First-principles data

crystal & symmetry & case & theory & remark & result \\
\hline
atomic B adsorbed on Ru(0001) & - & - & optB88-vdW//rev-vdW-DF2 & the same calculation in rev-vdW-DF2 missed its lab check & formation energy ΔE_f with respect to gaseous BH3 and H2 -1.05 eV \\
columbium carbide (NbC) & Fm-3m, No. 225 & neutral C vacancy & optB86b-vdW on r2SCAN geometries & not checked against measurements & formation energy referenced to diamond 0.13 eV \\
an O vacancy near the interface of amorphous Al2O3 on amorphous InGa3Zn2O8 & - & 1.2 Å into the amorphous Al2O3 from interface 2, at a site bonded to 3 Al, Fermi level at the VBM of amorphous InGa3Zn2O8, against O2 molecules & DFT-r2SCAN & one site in one model; not checked against measurements & formation energy (q = 0) 6.55 eV \\
Al(CH3)2 adsorbed on Al-terminated γ-TiAl(110) & - & - & optB88-vdW//rev-vdW-DF2 & the same calculation in rev-vdW-DF2 missed its lab check; some starts fell apart, so it may be short-lived & formation energy relative to Al(s), CH4(g) and H2(g) 0.42 eV \\